Computed values

We ran the study of adsorption in HSE06 (starting from r²SCAN's structures) on a (101)-oriented GePd<sub>3</sub> surface (space group I4/mcm, tetragonal) (slab: large) and found that its hybrid-DFT (HSE06) adsorption energy for *S is -0.808 eV.
We ran the study of adsorption in HSE06 (starting from r²SCAN's structures) on a (001)-oriented As<sub>3</sub>Cs<sub>5</sub>Ge surface (space group Pnma, orthorhombic) and found that its hybrid-DFT (HSE06) adsorption energy for *S is -1.37 eV.
When a (100)-oriented Sc<sub>10</sub>Te<sub>19</sub> surface (space group P4<sub>2</sub>/n, tetragonal) is calculated with the study of adsorption in HSE06 (starting from r²SCAN+rVV10's structures), the hybrid-DFT (HSE06) adsorption energy for *S is -0.45 eV.
We ran the study of adsorption in HSE06 (starting from r²SCAN+rVV10's structures) on a (110)-oriented CdHg<sub>3</sub>Te<sub>4</sub> surface (space group P-43m, cubic) (remark: on one of two sides that nearly tie) and found that its hybrid-DFT (HSE06) adsorption energy for *S is 0.91 eV and its ΔΔE_ads(O − S) from HSE06 hybrid DFT is 1.408 eV.
We ran the study of adsorption in HSE06 (starting from r²SCAN's structures) on the (11-20) surface of SrGe2 (space group P-3m1) and found that its hybrid-DFT (HSE06) adsorption energy for *S is -1.29 eV.
We ran the study of adsorption in HSE06 (starting from r²SCAN's structures) on a (112)-oriented Cu<sub>3</sub>Sc surface (space group I4/mmm, tetragonal) and found that its hybrid-DFT (HSE06) adsorption energy for *S is -2.812 eV.